Simulation summary

r²SCAN predicts that the Sc-Au-Zn compound Sc2Au4Zn5 (Fmmm) has a Sc 3d PDOS per atom integrated over occupied states of 2.0, a band center ε_3d − EF of occupied Sc states of -1.97 eV, an Au 5d PDOS per atom integrated over occupied states of 9.7, a band center ε_5d − EF of occupied Au states of -5.15 eV, a Zn 3d PDOS per atom integrated over occupied states of 10 and a band center ε_3d − EF of occupied Zn states of -7.62 eV.

r2SCAN+rVV10 predicts that NaCa2Al4(CO3)4(OH)8Cl (P4/nmm) has an Al 3p PDOS per atom integrated over occupied states of 0.7, an Al 3p-band center vs. VBM (occupied states) of -4.61 eV, a H 1s PDOS per atom integrated over occupied states of 0.3, a H 1s-band center vs. VBM (occupied states) of -5.38 eV, a C 2p PDOS per atom integrated over occupied states of 1.4 and a C 2p-band center vs. VBM (occupied states) of -5.89 eV.

r²SCAN gives HfIrCuSn (F-43m) a Hf 5d PDOS per atom integrated over occupied states of 3.2, a Hf 5d-band center vs. VBM (occupied states) of -3.05 eV, an Ir 5d PDOS per atom integrated over occupied states of 8.1, an Ir 5d-band center vs. VBM (occupied states) of -3.19 eV, a Cu 3d PDOS per atom integrated over occupied states of 9.8 and a Cu 3d-band center vs. VBM (occupied states) of -3.45 eV.

r2SCAN+U predicts that the barium lanthanum plutonium oxide BaLaPuO6 (P-31c) has a Ba 5p PDOS per atom integrated over occupied states of 5.9, a Ba 5p-band center vs. VBM (occupied states) of -10.40 eV, a La 5d PDOS per atom integrated over occupied states of 1.1, a La 5d-band center vs. VBM (occupied states) of -2.13 eV, a La 4f PDOS per atom integrated over occupied states of 0.2 and a La 4f-band center vs. VBM (occupied states) of -1.18 eV.

r²SCAN predicts that the Ba-Ir-Pt-Au compound Ba8IrPt2Au (Cmmm) has a Ba 5p PDOS per atom integrated over occupied states of 6.0, a band center ε_5p − EF of occupied Ba states of -14.08 eV, an Ir 5d PDOS per atom integrated over occupied states of 8.9, a band center ε_5d − EF of occupied Ir states of -1.71 eV, a Pt 5d PDOS per atom integrated over occupied states of 9.5 and a band center ε_5d − EF of occupied Pt states of -2.82 eV.

r2SCAN+U predicts that the copper iron scandium oxide Cu2FeScO4 (P-3m1) has a Cu 3d PDOS per atom integrated over occupied states of 9.6, a Cu 3d-band center vs. VBM (occupied states) of -1.42 eV, a Fe 3d PDOS per atom integrated over occupied states of 5.7, a Fe 3d-band center vs. VBM (occupied states) of -6.97 eV, a Sc 3d PDOS per atom integrated over occupied states of 1.2 and a Sc 3d-band center vs. VBM (occupied states) of -4.55 eV.

r2SCAN+rVV10 gives ZrTiBi4 (I422) a Zr 4d PDOS per atom integrated over occupied states of 3.3, a band center ε_4d − EF of occupied Zr states of -2.13 eV, a Ti 3d PDOS per atom integrated over occupied states of 2.9, a band center ε_3d − EF of occupied Ti states of -1.49 eV, a Bi 6s PDOS per atom integrated over occupied states of 1.8 and a band center ε_6s − EF of occupied Bi states of -11.19 eV.

r²SCAN gives the V-W-Cr compound V3W3Cr2 (Immm) a V 3d PDOS per atom integrated over occupied states of 3.9, a band center ε_3d − EF of occupied V states of -1.62 eV, a W 5d PDOS per atom integrated over occupied states of 5.0, a band center ε_5d − EF of occupied W states of -2.55 eV, a Cr 3d PDOS per atom integrated over occupied states of 5.2 and a band center ε_3d − EF of occupied Cr states of -1.78 eV.

r2SCAN+rVV10 predicts that HgH2F3 (P21/m) has a Hg 5d PDOS per atom integrated over occupied states of 9.9, a band center ε_5d − EF of occupied Hg states of -6.62 eV, a H 1s PDOS per atom integrated over occupied states of 0.3, a band center ε_1s − EF of occupied H states of -8.81 eV, a F 2p PDOS per atom integrated over occupied states of 5.6 and a band center ε_2p − EF of occupied F states of -5.11 eV.

r²SCAN predicts that the vanadium iron germanide V2FeGe (P21/m) has a Ge 4p PDOS per atom integrated over occupied states of 3.3 and a band center ε_4p − EF of occupied Ge states of -4.04 eV.

r²SCAN predicts that CsAsTeO6 (P312) has a Cs 5p PDOS per atom integrated over occupied states of 6.0, a Cs 5p-band center vs. VBM (occupied states) of -5.10 eV, an As 4s PDOS per atom integrated over occupied states of 0.7, an As 4s-band center vs. VBM (occupied states) of -9.05 eV, an As 4p PDOS per atom integrated over occupied states of 1.2 and an As 4p-band center vs. VBM (occupied states) of -4.77 eV.

r2SCAN+rVV10 gives the francium silver bismuth chloride Fr2AgBiCl6 (Fm-3m) an Ag 4d PDOS per atom integrated over occupied states of 9.9, an Ag 4d-band center vs. VBM (occupied states) of -2.40 eV, a Bi 6s PDOS per atom integrated over occupied states of 2.0, a Bi 6s-band center vs. VBM (occupied states) of -9.93 eV, a Bi 6p PDOS per atom integrated over occupied states of 1.9 and a Cl 3p PDOS per atom integrated over occupied states of 5.6.

r2SCAN+rVV10 gives CmPoCl (Pnma) a per-atom curium 6d orbital population (occupied states) of 1.8, a per-atom curium 5f orbital population (occupied states) of 7.1, a center of gravity of occupied Cm 5f states relative to the valence band edge Ev of -3.69 eV, a Po 6p PDOS per atom integrated over occupied states of 4.4, a Po 6p-band center vs. VBM (occupied states) of -1.74 eV and a Cl 3p PDOS per atom integrated over occupied states of 5.3.

r²SCAN predicts that the Sc-Cu-Ga compound ScCuGa2 (Pnma) has a Sc 3d PDOS per atom integrated over occupied states of 1.9, a band center ε_3d − EF of occupied Sc states of -2.33 eV, a Cu 3d PDOS per atom integrated over occupied states of 9.7, a band center ε_3d − EF of occupied Cu states of -3.86 eV, a Ga 4s PDOS per atom integrated over occupied states of 1.1 and a band center ε_4s − EF of occupied Ga states of -7.26 eV.

r²SCAN predicts that La3CoWO6S3 (P63/m) has a W 5d PDOS per atom integrated over occupied states of 3.0, a W 5d-band center vs. VBM (occupied states) of -5.80 eV, an O 2p PDOS per atom integrated over occupied states of 4.8, an O 2p-band center vs. VBM (occupied states) of -3.71 eV, a S 3p PDOS per atom integrated over occupied states of 4.6 and a S 3p-band center vs. VBM (occupied states) of -2.62 eV.

r²SCAN predicts that the barium thulium zinc oxide BaTm2ZnO5 (Pnma) has a Ba 5p PDOS per atom integrated over occupied states of 5.9, a Ba 5p-band center vs. VBM (occupied states) of -11.33 eV, a Tm 5d PDOS per atom integrated over occupied states of 1.3, a Tm 5d-band center vs. VBM (occupied states) of -3.01 eV, a Zn 3d PDOS per atom integrated over occupied states of 9.9 and a Zn 3d-band center vs. VBM (occupied states) of -5.16 eV.